Computed values

Crystal  Symmetry  Case  Functional  Wavenumber of the most intense infrared band in the 50–90 cm⁻¹ region (HSE06) [1/cm]  IR intensity I_IR of the strongest band from 50 to 90 cm⁻¹ at the HSE06 level [km/mol per formula unit]  Total IR intensity per unit volume between 50 and 90 cm⁻¹ (HSE06) [km/mol per Å³]  Fraction of the full spectrum's total infrared intensity carried by the strongest line from 50 to 90 cm⁻¹, calculated with HSE06 [%]  Frequency of the highest optical mode at Γ calculated with the HSE06 hybrid functional, neglecting LO–TO splitting [1/cm]
SrZrGeO₅  C2/c, monoclinic  window: 50 90  DFT-HSE06  57  72  0.64  1  865